When the Sn_Ge defect in Ge4 S1 Se3 (space group No. 2) (ordered alloy, Wyckoff position 2i with 1 S and 2 Se neighbors at an average distance of 2.53 Å) is calculated with r2SCAN+rVV10, the Q_Bader(Sn), q = 0 is 0.95 e.

When the Sn_Sb defect in Al4 As1 Sb3 (space group No. 215) (atomically ordered alloy) is calculated with r2SCAN+rVV10, the Q_Bader(Sn), q = 0 is -1.63 e and the Q_Bader(Sn), q = -1 is -1.96 e.

We ran r2SCAN+rVV10 on a top Sn atom (originally bonded to 5 O and 1 F) carrying 1 acnac (the surface has 1 F fewer; acnac = 4-iminopent-2-en-2-olate) on fluorinated rutile SnO2 (110) facet with 9.3 × 10¹⁴ F atoms/cm² (1.29 nm² supercell) (remark: a state may be metastable; sensitive to the slab's thickness) and found that its Bader atomic charge of Sn is 2.56 e, its total ligand charge from Bader analysis is -0.38 e, its Δz(Sn), outward positive is 0.03 Å, its smallest bond length linking the tin atom to the surface is 2.05 Å and its number of surface atoms still bonded to the Sn atom is 5.